Simulation summary

According to r2SCAN meta-GGA, a (101)-oriented surface of Th2Tl [#140] (terminated by Th over Tl) has an outer atoms move out from slab middle (Th) of -0.28 Å. According to r2SCAN meta-GGA, a (10-1)-oriented surface of S3Sc6Se2 [#12] (terminated by S3Sc6Se2 over S3Sc6Se2) has an outer atoms move out from slab middle (S) of 0.16 Å and an outer atoms move out from slab middle (Se) of 0.29 Å. At the r2SCAN meta-GGA level, the (10-1) surface of GdTa3O9 [P21/m] (ending in Gd over 2 O) shows an outer atoms move out from slab middle (Gd) of -0.22 Å. According to r2SCAN meta-GGA, a (110)-oriented surface of Ho5Mg24 [#217] (terminated by 2 Mg over HoMg2) has an outer atoms move out from slab middle (Mg) of -0.20 Å. At the r2SCAN meta-GGA level, the (100) surface of Li5NBr2 [Immm] (ending in Li5NBr2 over Li5NBr2) shows an outer atoms move out from slab middle (Li) of -0.07 Å, an outer atoms move out from slab middle (N) of -0.20 Å and an outer atoms move out from slab middle (Br) of 0.06 Å. According to r2SCAN meta-GGA, a (001)-oriented surface of Sn10Y11 [#139] (terminated by half a layer of Sn over 4 Y) has an outer atoms move out from slab middle (Sn) of -0.04 Å. At the r2SCAN meta-GGA level, the (100) surface of YMg2Pd [Cmcm] (ending in YMg2Pd over YMg2Pd) shows an outer atoms move out from slab middle (Y) of -0.19 Å, an outer atoms move out from slab middle (Pd) of -0.17 Å and an outer atoms move out from slab middle (Mg) of 0.02 Å. At the r2SCAN meta-GGA level, a (11-1)-oriented surface of BaC2N2S2 [#15] (terminated by S over C) shows an outer atoms move out from slab middle (S) of 0.11 Å.